Within ωB97X-D3(BJ), the gas-phase protolysis Cu(P(CH3)3)(acac) + HI → Cu(P(CH3)3)I + Hacac (Hacac: acetylacetone (enol), acac: acetylacetonate) is found to have a ΔS_r(T = 298 K, P = 1 bar) of 15.2 J/(mol K) and a zero-point energy correction to the reaction enthalpy of 16.4 kJ mol⁻¹.

Within ωB97X-D3(BJ), the gas-phase oxidative addition of GeH4 to Ru(tmm)(CO)2 to give RuH(GeH3)(tmm)(CO)2 (tmm: trimethylenemethane) (remark: a species has a lower, rearranged form; the bond is only partly broken in the product) is found to have a ΔS_r(T = 298 K, P = 1 bar) of -144.6 J/(mol K) and a zero-point energy correction to the reaction enthalpy of 8.3 kJ mol⁻¹.

Within ωB97X-D3(BJ), the gas-phase protolysis Sn(CH3)3(OH) + H2O → Sn(CH3)2(OH)2 + CH4 is found to have a ΔS_r(T = 298 K, P = 1 bar) of -15.1 J/(mol K) and a zero-point energy correction to the reaction enthalpy of 2.5 kJ mol⁻¹.

the gas-phase formation of WOClF3 and Al(CH3)2F from WOF4 and Al(CH3)2Cl via ligand exchange was studied in ωB97X-D3(BJ), where its ΔS_r(T = 298 K, P = 1 bar) equals 13.8 J/(mol K) and its zero-point energy correction to the reaction enthalpy equals -0.5 kJ mol⁻¹.